At the optB88-vdW//r²SCAN+rVV10 level, the reaction Ru(PhEt)(Et-chd·H)* + H2 → Ru(Et-chd·H)(H2)* + PhEt on Cu2O(100) with 5.6 bridging OH per nm² (a model of copper's native oxide), carrying the product of O-H* + Ru(PhEt)(Et-chd) → O-Ru(PhEt)(Et-chd·H)* (simulation cell cross-section 1.43 nm²) (remark: not checked against measurements) shows an energy of the separated products relative to the separated reactants of 0.81 eV.